Calculated properties

GaN(10-10) with all top-layer Ga and N atoms singly terminated by NH2 and H, respectively, etch step *NH + HCl(g) → Cl (on 1 Ga) + *NH-H (HCl splitting its H-Cl bond), 0.99 nm² surface cell / transition-state theory on RPBE//r2SCAN+rVV10 (remark: not checked against measurements; a barrierless path may exist; a higher saddle may lie on the way; the saddle covers only a later part of the step) / log10 of the rate of crossing the barrier in s⁻¹ (from the gas at 1 Torr, per free site, 25 °C) -29.9 / log10 of the rate of crossing the barrier in s⁻¹ (from the gas at 1 Torr, per free site, 250 °C) -16.1 / log10 of the rate of crossing the barrier in s⁻¹ (from the gas at 1 Torr, per free site, 600 °C) -8.7
Si(001)-(2×1):H surface with SB steps of the rebonded type, bare only at the reaction site, reaction PH3(g) → PH2* + H* (dissociative adsorption) at the two atoms of the upper terrace's last dimer (bare Si and bare Si), 4.73 nm² surface cell / transition-state theory on r2SCAN+rVV10 (remark: this method missed its lab check on barriers) / log10 of the rate of crossing the barrier in s⁻¹ (from the gas at 1 Torr, per free site, 400 °C) 4.7 / log10 of the rate of crossing the barrier in s⁻¹ (from the gas at 1 Torr, per free site, 600 °C) 4.2 / log10 of the rate of crossing the barrier in s⁻¹ (from the gas at 1 Torr, per free site, 800 °C) 3.9 / log10 of the rate of crossing the barrier in s⁻¹ (from the gas at 1 Torr, per free site, 1000 °C) 3.7 / log10 of the rate constant of crossing the barrier in s⁻¹ (from the adsorbed state, 400 °C) 9.0 / log10 of the rate constant of crossing the barrier in s⁻¹ (from the adsorbed state, 600 °C) 9.9
OH-terminated α-cristobalite SiO2(101), 4.9 single SiOH/nm², reaction O-SiH3* + NH3 → O-SiH2(NH2)* + H2 (co-reactant's ligand exchange; following O-H* + SiH3(NiPr2) → O-SiH3* + HNiPr2; the grafted Si is bonded to one O of the surface), 1.63 nm² surface cell / transition-state theory on ωB97M-V//r2SCAN+rVV10 (remark: r2SCAN+rVV10 missed its lab check on barriers; a higher saddle may lie on the way) / log10 of the rate of crossing the barrier in s⁻¹ (from the gas at 1 Torr, per free site, 100 °C) -9.9 / log10 of the rate of crossing the barrier in s⁻¹ (from the gas at 1 Torr, per free site, 200 °C) -7.8 / log10 of the rate of crossing the barrier in s⁻¹ (from the gas at 1 Torr, per free site, 300 °C) -6.4 / log10 of the rate of crossing the barrier in s⁻¹ (from the gas at 1 Torr, per free site, 400 °C) -5.4 / log10 of the rate constant of crossing the barrier in s⁻¹ (from the adsorbed state, 100 °C) -7.9 / log10 of the rate constant of crossing the barrier in s⁻¹ (from the adsorbed state, 200 °C) -4.1
GaAs(110) clean surface, reaction PH3(g) → PH2* + H* (dissociative adsorption; PH2 goes to the Ga atom and H to the As atom) at two bonded surface atoms (bare Ga and bare As), 1.35 nm² surface cell / transition-state theory on HSE06-D3(BJ)//r2SCAN+rVV10 (remark: r2SCAN+rVV10 missed its lab check on barriers) / log10 of the rate of crossing the barrier in s⁻¹ (from the gas at 1 Torr, per free site, 400 °C) -1.2 / log10 of the rate of crossing the barrier in s⁻¹ (from the gas at 1 Torr, per free site, 550 °C) -0.5 / log10 of the rate of crossing the barrier in s⁻¹ (from the gas at 1 Torr, per free site, 700 °C) 0.1 / log10 of the rate constant of crossing the barrier in s⁻¹ (from the adsorbed state, 400 °C) 2.3 / log10 of the rate constant of crossing the barrier in s⁻¹ (from the adsorbed state, 550 °C) 4.2 / log10 of the rate constant of crossing the barrier in s⁻¹ (from the adsorbed state, 700 °C) 5.5
clean Si(001)-2×1, reaction NH3(g) → NH2* + H* (dissociative adsorption) at the two atoms of one dimer (bare Ge and bare Ge), 2.36 nm² cell / transition-state theory on HSE06-D3(BJ)//r2SCAN+rVV10 (remark: r2SCAN+rVV10 missed its lab check on barriers) / log10 of the rate of crossing the barrier in s⁻¹ (from the gas at 1 Torr, per free site, 600 °C) 1.3 / log10 of the rate of crossing the barrier in s⁻¹ (from the gas at 1 Torr, per free site, 800 °C) 1.5 / log10 of the rate of crossing the barrier in s⁻¹ (from the gas at 1 Torr, per free site, 1000 °C) 1.7
amorphous Si3N4 with 4.3 F and 4.3 NH per nm², etch step (*N)2SiF2 + COF2(g) → (*N)SiF3 + *N(COF) (COF2 breaking the Si-N back bond; once the site has reacted with 1 HF), at the Si that starts bonded to F at 1.58, F at 1.58, N at 1.72 and N at 1.74 Å, whose 1.72 Å bond breaks, 1.16 nm² cell / transition-state theory on r2SCAN+rVV10 (remark: this method missed its lab check on barriers; its edge-sharing tetrahedra may be unusually reactive; one patch of a glass that a learned potential made; one site of one small amorphous model; the surface is metastable, as it has a lower form) / log10 of the rate of crossing the barrier in s⁻¹ (from the gas at 1 Torr, per free site, 25 °C) -8.0 / log10 of the rate of crossing the barrier in s⁻¹ (from the gas at 1 Torr, per free site, 250 °C) -4.6 / log10 of the rate of crossing the barrier in s⁻¹ (from the gas at 1 Torr, per free site, 600 °C) -2.6 / log10 of the rate constant of crossing the barrier in s⁻¹ (from the adsorbed state, 25 °C) -4.2 / log10 of the rate constant of crossing the barrier in s⁻¹ (from the adsorbed state, 250 °C) 2.1 / log10 of the rate constant of crossing the barrier in s⁻¹ (from the adsorbed state, 600 °C) 5.4
α-AlF3(01-12) with a single AlF3 ad-unit, ligand transfer F* + SiBr4 → Br* + SiFBr3, which hands Br to the added Al atom (originally bonded to 5 F), 1.92 nm² surface cell / transition-state theory on r2SCAN+rVV10 (remark: this method missed its lab check on barriers; a higher saddle may lie on the way; a lower path may exist; the barrier may be largely the molecule's release from another site) / log10 of the rate of crossing the barrier in s⁻¹ (from the gas at 1 Torr, per free site, 150 °C) -8.3 / log10 of the rate of crossing the barrier in s⁻¹ (from the gas at 1 Torr, per free site, 250 °C) -6.5 / log10 of the rate of crossing the barrier in s⁻¹ (from the gas at 1 Torr, per free site, 350 °C) -5.3 / log10 of the rate constant of crossing the barrier in s⁻¹ (from the adsorbed state, 150 °C) -4.2 / log10 of the rate constant of crossing the barrier in s⁻¹ (from the adsorbed state, 250 °C) -0.9 / log10 of the rate constant of crossing the barrier in s⁻¹ (from the adsorbed state, 350 °C) 1.3
β-ZrF4(100) surface, ligand transfer F* + SiCl4 → Cl* + SiFCl3, which hands Cl to a top Zr atom (originally bonded to 6 F), 1.54 nm² surface cell / transition-state theory on ωB97M-V//r2SCAN+rVV10 (remark: r2SCAN+rVV10 missed its lab check on barriers) / log10 of the rate of crossing the barrier in s⁻¹ (from the gas at 1 Torr, per free site, 150 °C) -4.1 / log10 of the rate of crossing the barrier in s⁻¹ (from the gas at 1 Torr, per free site, 250 °C) -3.3 / log10 of the rate of crossing the barrier in s⁻¹ (from the gas at 1 Torr, per free site, 350 °C) -2.7 / log10 of the rate constant of crossing the barrier in s⁻¹ (from the adsorbed state, 150 °C) 1.3 / log10 of the rate constant of crossing the barrier in s⁻¹ (from the adsorbed state, 250 °C) 3.3 / log10 of the rate constant of crossing the barrier in s⁻¹ (from the adsorbed state, 350 °C) 4.6
clean Ge(001)-2×1, reaction SiH4(g) → SiH3* + H* (dissociative adsorption) at neighbouring atoms of two dimers in one row (bare Ge and bare Ge), 2.56 nm² cell / transition-state theory on r2SCAN+rVV10 (remark: this method missed its lab check on barriers; a lower path may exist) / log10 of the rate of crossing the barrier in s⁻¹ (from the gas at 1 Torr, per free site, 300 °C) 0.6 / log10 of the rate of crossing the barrier in s⁻¹ (from the gas at 1 Torr, per free site, 400 °C) 0.9 / log10 of the rate of crossing the barrier in s⁻¹ (from the gas at 1 Torr, per free site, 500 °C) 1.2 / log10 of the rate constant of crossing the barrier in s⁻¹ (from the adsorbed state, 300 °C) 7.1 / log10 of the rate constant of crossing the barrier in s⁻¹ (from the adsorbed state, 400 °C) 7.8 / log10 of the rate constant of crossing the barrier in s⁻¹ (from the adsorbed state, 500 °C) 8.4
(0001)-oriented α-Al2O3 with a hydroxylated surface, 15.3 bridge-bonded OH per nm², reaction O-H* + InMe3 → O-InMe2* + CH4 (first ligand exchange), 1.37 nm² surface cell / transition-state theory on RPBE//r2SCAN+rVV10 (remark: r2SCAN+rVV10 missed its lab check on barriers) / log10 of the rate of crossing the barrier in s⁻¹ (from the gas at 1 Torr, per free site, 100 °C) -17.4 / log10 of the rate of crossing the barrier in s⁻¹ (from the gas at 1 Torr, per free site, 200 °C) -13.9 / log10 of the rate of crossing the barrier in s⁻¹ (from the gas at 1 Torr, per free site, 300 °C) -11.6 / log10 of the rate of crossing the barrier in s⁻¹ (from the gas at 1 Torr, per free site, 400 °C) -10.0
bare a-HfO2 slab, etch step CH3Cl(g) → CH3 (on 1 O) + Cl (on 1 Hf) (CH3Cl breaking its C-Cl bond), 1.19 nm² surface cell / transition-state theory on HSE06-D3(BJ)//r2SCAN+rVV10 (remark: not checked against measurements; one patch of a glass that a learned potential made) / log10 of the rate of crossing the barrier in s⁻¹ (from the gas at 1 Torr, per free site, 250 °C) -3.1 / log10 of the rate of crossing the barrier in s⁻¹ (from the gas at 1 Torr, per free site, 600 °C) -1.0 / log10 of the rate constant of crossing the barrier in s⁻¹ (from the adsorbed state, 25 °C) -12.7 / log10 of the rate constant of crossing the barrier in s⁻¹ (from the adsorbed state, 250 °C) -1.9 / log10 of the rate constant of crossing the barrier in s⁻¹ (from the adsorbed state, 600 °C) 3.8
4H-SiC(0001) with a single fluorine atom chemisorbed on each first-layer Si atom, etch step (*C)3SiF + H(g) → (*C)2SiHF + *C• (H• breaking the Si-C back bond, from the Si side), 0.98 nm² surface cell / transition-state theory on RPBE//r2SCAN+rVV10 (remark: r2SCAN+rVV10 missed its lab check on barriers; a higher saddle may lie on the way; a lower path may exist; on the hexagonally stacked one of this polytype's two terraces; semilocal DFT tends to lower or remove radicals' barriers) / log10 of the rate of crossing the barrier in s⁻¹ (from the gas at 1 Torr, per free site, 25 °C) -16.6 / log10 of the rate of crossing the barrier in s⁻¹ (from the gas at 1 Torr, per free site, 250 °C) -7.4 / log10 of the rate of crossing the barrier in s⁻¹ (from the gas at 1 Torr, per free site, 600 °C) -2.5
OH-terminated β-Ga2O3(010) with 5.8 terminal OH/nm² plus 5.8 bridging OH/nm², reaction O-H* + ZnMe2 → O-ZnMe* + CH4 (first ligand exchange), 1.37 nm² surface cell / transition-state theory on HSE06-D3(BJ)//r2SCAN+rVV10 (remark: r2SCAN+rVV10 missed its lab check on barriers) / log10 of the rate of crossing the barrier in s⁻¹ (from the gas at 1 Torr, per free site, 400 °C) 4.6 / log10 of the rate constant of crossing the barrier in s⁻¹ (from the adsorbed state, 100 °C) 9.3 / log10 of the rate constant of crossing the barrier in s⁻¹ (from the adsorbed state, 200 °C) 10.1 / log10 of the rate constant of crossing the barrier in s⁻¹ (from the adsorbed state, 300 °C) 10.6 / log10 of the rate constant of crossing the barrier in s⁻¹ (from the adsorbed state, 400 °C) 11.0
unpassivated, adsorbate-free Si(001) surface, 2×1, reaction SiH3CH3(g) → SiH2CH3* + H* (dissociative adsorption; SiH2CH3 goes to the P atom and H to the Si atom) at the two atoms of one dimer (bare Si and bare P), 2.36 nm² surface cell / transition-state theory on RPBE//r2SCAN+rVV10 (remark: r2SCAN+rVV10 missed its lab check on barriers) / log10 of the rate of crossing the barrier in s⁻¹ (from the gas at 1 Torr, per free site, 400 °C) -2.9 / log10 of the rate of crossing the barrier in s⁻¹ (from the gas at 1 Torr, per free site, 600 °C) -1.8 / log10 of the rate of crossing the barrier in s⁻¹ (from the gas at 1 Torr, per free site, 800 °C) -1.1 / log10 of the rate of crossing the barrier in s⁻¹ (from the gas at 1 Torr, per free site, 1000 °C) -0.6
clean Si(001)-(2×1) with a single subsurface As dopant atom just under the site, reaction AsH3(g) → AsH2* + H* (dissociative adsorption) at the two atoms of one dimer (bare Si and bare Si), 2.36 nm² surface cell / transition-state theory on HSE06-D3(BJ)//r2SCAN+rVV10 (remark: r2SCAN+rVV10 missed its lab check on barriers; its electronic state is in doubt) / log10 of the rate of crossing the barrier in s⁻¹ (from the gas at 1 Torr, per free site, 600 °C) 4.5 / log10 of the rate of crossing the barrier in s⁻¹ (from the gas at 1 Torr, per free site, 800 °C) 4.1 / log10 of the rate of crossing the barrier in s⁻¹ (from the gas at 1 Torr, per free site, 1000 °C) 4.0 / log10 of the rate constant of crossing the barrier in s⁻¹ (from the adsorbed state, 400 °C) 7.7 / log10 of the rate constant of crossing the barrier in s⁻¹ (from the adsorbed state, 600 °C) 8.9 / log10 of the rate constant of crossing the barrier in s⁻¹ (from the adsorbed state, 800 °C) 9.6